formula, space group, system, functional, remark, result
VFe2Co, P4/mmm, under uniaxial strain of +0.75% in the [100] direction, DFT-PBEsol, doubtful, density of states within about 0.2 eV of the Fermi energy 1.013 states/eV per atom; average v_F 2.180 10⁵ m/s; spin polarization near the Fermi level -63.79 %; largest atomic spin magnetic moment 1.800 μ_B; energy relative to the unstrained structure 0.390 meV atom⁻¹; uniaxial normal stress (compression negative) 1.228 GPa
wurtzite ZnS, -, -, DFT-r2SCAN, doubtful: it includes the strain energy of another functional's geometry, energy difference ΔE with respect to the P3m1 phase 1.71 meV atom⁻¹
BaNbMn4O8, P4/m, -, DFT-r2SCAN, -, largest atomic spin magnetic moment 3.840 μ_B
CaSrZr2O6, P4/mmm, -, DFT-PBE, doubtful, reciprocal of the direction-averaged inverse hole effective mass 1.247 mₑ